DFT results

amorphous InGaZnO4 of low density (4.75 g/cm³), In atom (with a share of the trapped electrons; neighbours O at 2.14, 2.16, 2.45 and 2.48 Å; nearest metal In at 2.97 Å; 2.95 Å from the defect) at interstitial H (charge -1; as a hydroxyl; nearest metals Zn at 2.5 Å, In at 2.8 Å, Ga at 2.9 Å, In at 2.9 Å and Ga at 3.5 Å) by HSE06 on r2SCAN geometries (remark: such values missed their lab check, which had only other elements; a learned potential made the glass; it may ionize in a larger cell; metals trap two of the electrons, and in HSE06 such forms are almost never as stable as charge +1; includes a lasting rearrangement of the glass) → indium-115 quadrupolar coupling C_Q 372 MHz, quadrupole asymmetry parameter η 0.70
oxygen vacancy in amorphous gallium–zinc oxide (Ga:Zn atomic ratio 1:1), structure 2, 162 atoms per cell by HSE06 (relaxed in HSE06) (remark: a learned potential made the glass; not checked against measurements; the RPA puts such levels lower in energy) → E_CBM − ε(+2/0), each charge state in its own ground-state site -0.15 eV
polar orthorhombic (space group No. 29) ZrO2 co-substituted with Al (3.12% of cation sites) and Sc (3.12% of cation sites) plus compensating O-site vacancies (1.56% of O sites), fully relaxed, one Zr30AlScO63 special quasirandom structure (SQS), single-domain, x_1 along the long axis and x_3 along P, with P referenced to fluorite by r2SCAN meta-GGA (remark: not checked against measurements) → C44 70 GPa, C55 64 GPa, C66 101 GPa
Zn-W co-doped h-BN-like AlN (6.25% Zn, 2.08% W of cation sites), constrained to be planar, no applied stress, one SQS realization with cell contents Al44Zn3WN48 by r2SCAN+rVV10 → unit-cell volume per cation site 19.75 Å³, axial ratio c/a 1.269
wurtzite BeO with Mg on 25% of the cation sites, stress-free, one quasi-random Be36Mg12O48 cell by r2SCAN+rVV10 → average Born dynamical charge of Be transverse to the c axis 1.82 e, Z*33(Be), mean, with axis 3 along c 1.86 e, average Born dynamical charge of Mg transverse to the c axis 1.89 e, Z*33(Mg), mean, with axis 3 along c 2.02 e, average Born dynamical charge of O transverse to the c axis -1.84 e, Z*33(O), mean, with axis 3 along c -1.90 e
reaction Ir(EtCp)(CO)2(g) → Ir(s) + cyclo[C(CHCH3)CHCHCHCH](g) + 2 CO(g) + 1/2 H2(g) by rev-vdW-DF2 (remark: this method missed its lab check, putting depositions too far uphill) → reaction energy (electronic) 2.37 eV, reaction free energy ΔG(T = 200 °C, pi = 1 bar for each gas) 0.34 eV, reaction free energy ΔG(T = 300 °C, pi = 1 bar for each gas) -0.03 eV, reaction free energy ΔG(T = 400 °C, pi = 1 bar for each gas) -0.39 eV
polar orthorhombic (Pca21) ZrO2 with Y on 3.12% of the cation sites, Sc on 3.12% of the cation sites and compensating vacancies on 1.56% of the O sites, stress-free, one quasi-random Zr30YScO63 cell, single domain, axis 1 the long one and 3 along the polarization as counted from fluorite by r2SCAN meta-GGA (remark: not checked against measurements) → C11 341 GPa, C22 375 GPa, C33 376 GPa, C23 126 GPa, C13 104 GPa, C12 135 GPa
4H-SiC (space group P63mc), Si on C's site next to interstitial H, 4H polytype, charge -1, Cs symmetry, local vibrational mode: the 3rd highest of 3 by HSE06 at r2SCAN's lattice → harm. freq. 1350 cm^-1
zincblende Si0.5Ge0.5, interstitial B atom, ordered alloy, total magnetic moment 0 μB for q = +1 and 1 μB for q = 0, metastable configuration for q = 0 by HSE06 + one-dimensional multiphonon theory (remark: one charge is never the lowest (negative U); from an extrapolated curve; near or past the s-wave limit, so it only shows fast capture; such values missed their lab check badly, and real capture can be far faster) → electron capture cross-section σn at 300 K via direct multiphonon emission, defect charge q = +1 before capture 3.5e-13 cm², electron capture cross-section σn at 150 K via direct multiphonon emission, defect charge q = +1 before capture 6.4e-13 cm², electron capture cross-section σn at 450 K via direct multiphonon emission, defect charge q = +1 before capture 2.3e-13 cm², Cn (300 K, direct multiphonon capture, defect charge q = +1 before capture) 7.2e-06 cm³/s, local Arrhenius activation energy of the electron-capture cross-section σn at about 300 K, trap charge +1 before capture -0.03 eV
Au (space group Fm-3m) by r2SCAN + Boltzmann transport → intrinsic (phonon-limited) resistivity ρ at 295 K 2.81 uOhm cm, intrinsic (phonon-limited) resistivity ρ at 373 K 3.57 uOhm cm, intrinsic (phonon-limited) resistivity ρ at 673 K 6.48 uOhm cm
one iron atom on an unsupported 1H-MoSe2 monolayer with a pair of selenium vacancies stacked directly above one another in the two faces by HSE06+rVV10 on r2SCAN+rVV10 geometries (remark: the same calculation in r2SCAN+rVV10 missed its lab check) → E_bind at the most favourable binding site, free-atom reference, positive when bound 3.21 eV, transition-state energy for penetration relative to the free atom -1.42 eV, energy of the most strongly bound site measured from the adatom state on the pristine sheet -2.47 eV, ΔETS for passing through the sheet (ref. adatom on pristine sheet) -0.69 eV
Cu2O(100) with 5.6 bridging OH/nm² (model of native copper oxide), tetrakis(dimethylamido)zirconium adsorbed, 1.43 nm² supercell by transition-state theory on HSE06-D3(BJ)//r2SCAN+rVV10 (remark: not checked against measurements; includes a rearrangement of the surface) → molecular desorption activation energy from the local Arrhenius slope at 250 °C 1.42 eV, log10 of the rate coefficient for molecular desorption in s⁻¹ at 150 °C 6.2, log10 of the rate coefficient for molecular desorption in s⁻¹ at 250 °C 9.4, log10 of the rate coefficient for molecular desorption in s⁻¹ at 350 °C 11.6
epitaxial In0.5Ga0.5P constrained to the in-plane lattice of its GaAs(001) substrate, mean line of the regular Ga atoms inside the In0.5Ga0.5P in a stack by r2SCAN ΔSCF on HSE06 geometries (remark: one small model of the interface; the alloy is an ordered stand-in; includes this model's interface dipole) → Ga 2p core-electron binding energy shift (ΔCEBE) from gas-phase GaCl3 (vacuum-level reference) to the solid (GaAs VBM reference) -9.27 eV
dissociation of adsorbed SiH4 to adsorbed SiH3 and H on Ru(0001) with 2.5 preadsorbed acetylacetonate ligands per nm², 1.59 nm² cell, acac: acetylacetonate by rev-vdW-DF2 → stretched Si-H bond length in the TS geometry (bond breaking) 2.19 Å, magnitude of the TS imaginary frequency with the slab atoms held fixed 241 cm^-1, Bader charge on the adsorbate in the transition state (net) 0.18 e
RuCpEt(CO)2 adsorbed on W(110), with half a layer of O in threefold hollows (2×1), coverage 0.88 × 10¹⁴ cm⁻², molecular state by rev-vdW-DF2 (remark: not checked against measurements) → adsorption energy, defined as E(adsorbate/surface) − E(surface) − E(free adsorbate) -1.19 eV
a free-standing (001) film of 6 cation layers cut from tetragonal (P42/nmc) ZrO2, indexed on a 3.6 × 3.6 × 5.2 Å cell, 2×1 cell, bare by PBEsol on r2SCAN+rVV10 geometries (remark: not checked against measurements) → E_surf (mean of both faces) 1.35 J m-2, total energy relative to the bulk m-phase (P21/c) 442.7 meV per cation, ΔE_bulk of the parent phase relative to the m-phase (P21/c) 78.7 meV per cation, size of the vacuum-level shift from one face to the other 0.00 eV
W/Re(0001) (single adatom) by r2SCAN+rVV10 (remark: this method missed its lab check on metal adatoms) → adsorption energy referenced to the isolated gas-phase atom (negative if bound) -6.454 eV
gas-phase reaction AlH2F → AlH2 + F by a collision-limit estimate on ωB97M(2)//PBE0-D3(BJ) (remark: not checked against measurements) → common logarithm of an upper bound on the high-pressure-limit rate constant in s⁻¹ at 200 °C -55.8, common logarithm of an upper bound on the high-pressure-limit rate constant in s⁻¹ at 300 °C -43.1, common logarithm of an upper bound on the high-pressure-limit rate constant in s⁻¹ at 400 °C -34.2
gas-phase dissociative electron attachment e⁻ + Hf(NMe2)3(OiPr) → Hf(NMe2)2(OiPr)⁻ + NMe2 by B2GP-PLYP-D3(BJ)//ωB97X-D3(BJ) (remark: not checked against measurements) → thermochemical threshold at 0 K 3.93 eV
methyl-functionalized amorphous SiO2 (model of SiOCH) with 2.8 Si-CH3/nm² and 1.4 OH/nm², bis(cyclopentadienyl)cobalt adsorbed on a full inhibitor layer of (dimethylamino)trimethylsilane (bound by SiMe3(NMe2) + H* → SiC3H9* + C2H7N; 0.7 per nm²), 1.45 nm² supercell by transition-state theory on r2SCAN+rVV10 (remark: not checked against measurements; one patch of a glass that a learned potential made; the slab may have a lower form; with estimated vibrations) → molecular desorption activation energy from the local Arrhenius slope at 250 °C 0.48 eV, log10 of the prefactor of molecular desorption in s⁻¹ at 250 °C 16.2, log10 of the rate coefficient for molecular desorption in s⁻¹ at 150 °C 10.4, log10 of the rate coefficient for molecular desorption in s⁻¹ at 250 °C 11.5, log10 of the rate coefficient for molecular desorption in s⁻¹ at 350 °C 12.3
HfN (space group Fm-3m), substitutional Ti impurity at the Hf site, chemical potentials bounded by the elemental phases or spontaneous vacancy formation, competing compounds not considered by r2SCAN meta-GGA (remark: not checked against measurements) → solution energy of Ti under Hf-rich conditions, relative to bulk Ti -0.48 eV, solution energy of Ti under N-rich conditions, relative to bulk Ti -1.36 eV
the reaction MoH2Cp2(g) + 2 SiH2I2(g) → MoSi2(s) + CpH(g) + 5/2 C2H2(g) + 5/2 H2(g) + 4 I(g) by rev-vdW-DF2 (remark: this method missed its lab check, putting depositions too far uphill) → reaction energy (electronic) 10.83 eV, reaction free energy ΔG(T = 200 °C, pi = 1 bar for each gas) 6.42 eV, reaction free energy ΔG(T = 300 °C, pi = 1 bar for each gas) 5.54 eV, reaction free energy ΔG(T = 400 °C, pi = 1 bar for each gas) 4.67 eV
aqueous cleavage of the B-O bond of B(OH)2-OSi(OH)3 (a cluster model of borosilicate glass) by two HF, associative mechanism, 3 additional explicit waters, preformed etchant complex at 1 mol/L by ωB97M-V/C-PCM//B3LYP-D4 (remark: this method missed its lab check) → effective activation Gibbs energy at 25 °C (maximum rise above the lowest preceding minimum, reactants included) 50.9 kJ mol⁻¹, log10(k_Eyring/s⁻¹) per bond at 25 °C with 1 mol/L pre-associated etchant 3.9
the gas-phase dissociative ionization e⁻ + GeCl2I → GeCl2⁺ + I + 2 e⁻ by PBE0-D3(BJ)//ωB97X-D3(BJ) (remark: not checked against measurements) → thermochemical threshold at 0 K 10.97 eV
bare Mo(110) versus methylated amorphous SiO2 (a model of SiOCH), with 2.8 Si-CH3 and 1.4 OH per nm², initial uptake of bis(ethylbenzene)molybdenum with no inhibitor, precursor at 10 Pa by transition-state theory on optB88-vdW//r2SCAN+rVV10 (no better than guessing on published processes) (remark: r2SCAN+rVV10 missed its lab check on sticking probabilities; first steps on ideal surfaces, not a film's selectivity; one patch of a glass that a learned potential made; the slab may have a lower form; this approach missed its lab check on selectivity; uptake on Mo(110) may be too high; uptake on SiOCH may be too low) → log10 of the relative uptake rate on Mo(110) versus SiOCH at 150 °C 10.4
bare amorphous Al2O3 substrate, reaction O-[C4H12NSi]* + MoO2Cl2 → O-MoOCl2(O[C4H12NSi])* at a full inhibitor layer of (dimethylamino)trimethylsilane (bound by SiMe3(NMe2) → SiC4H12N* + CH3*; 0.9 per nm²), 1.11 nm² supercell by r2SCAN+rVV10 (remark: an unconfirmed saddle; one patch of a glass that a learned potential made) → shorter active Si-O distance in the transition state 1.87 Å, transition-state Si-O distance of the reacting pairs, longer of the two 1.96 Å, Mo–O distance between the reacting atoms in the transition state 2.30 Å
bare (111) face of copper, HfCl4 adsorbed on a full inhibitor layer of hexafluoroacetylacetone (enol) (bound by Hhfac → C5HO2F6* + ½ H2; 2.7 per nm²), less one molecule per cell,, 1.48 nm² surface unit cell, gas-phase pressure of 10 Pa by transition-state theory on optB88-vdW//r2SCAN+rVV10 (remark: not checked against measurements; with estimated vibrations) → log10 of the equilibrium fractional coverage by the intact molecule at 250 °C, ignoring reactions -5.1
the reaction Ni(C2H5)Cl* → NiCl* + C2H5* on Al/Ni-terminated NiAl(110) by RPBE//rev-vdW-DF2 (remark: this method puts whole depositions too far uphill) → reaction energy for separately adsorbed reactants and products 0.42 eV
OH-terminated amorphous HfO2 (6.7 OH nm⁻²), bis(ethylcyclopentadienyl)ruthenium adsorbed on a full inhibitor layer of trimethoxy(propyl)silane (bound by Si(nPr)(OMe)3 + H* → SiC5H13O2* + CH4O; 2.5 per nm²), less one molecule per cell,, 1.19 nm² supercell by transition-state theory on rev-vdW-DF2//r2SCAN+rVV10 (remark: not checked against measurements; one patch of a glass that a learned potential made; with estimated vibrations) → molecular desorption activation energy from the local Arrhenius slope at 250 °C 0.79 eV, log10 of the rate coefficient for molecular desorption in s⁻¹ at 150 °C 8.9, log10 of the rate coefficient for molecular desorption in s⁻¹ at 250 °C 10.7, log10 of the rate coefficient for molecular desorption in s⁻¹ at 350 °C 11.9
the aqueous cleavage of the Si-C bond of Si(OH)3-C≡CH (a cluster model of a low-k film, as made or after a plasma) by HF2⁻, 3 further explicit waters, etchant at 1 mol/L, associative path by r2SCAN-D4/SMD//B3LYP-D4 (remark: this method missed its lab check) → free energy of the product complex with respect to the isolated reactants at 25 °C -67.1 kJ mol⁻¹
calcium–lutetium neutral-atom pair in isolation, lowest potential curve found, separated-atom asymptote set to zero by scalar-relativistic ωB97M-V (remark: not checked against measurements) → interatomic potential at 0.3 Å 8147.6 eV, interatomic potential at 0.35 Å 5424.8 eV, interatomic potential at 0.4 Å 3727.1 eV, interatomic potential at 0.45 Å 2598.9 eV, interatomic potential at 0.5 Å 1850.4 eV, interatomic potential at 0.6 Å 1009.2 eV
phosphorus–osmium neutral-atom pair in isolation, lowest unrestricted SCF solution located by scalar-relativistic r2SCAN → expectation value of the S² operator with the atoms 0.25 Å apart 0.76, expectation value of the S² operator with the atoms 0.3 Å apart 3.75, expectation value of the S² operator with the atoms 0.35 Å apart 3.75, expectation value of the S² operator with the atoms 0.4 Å apart 0.76, expectation value of the S² operator with the atoms 0.45 Å apart 0.76, expectation value of the S² operator with the atoms 0.5 Å apart 0.76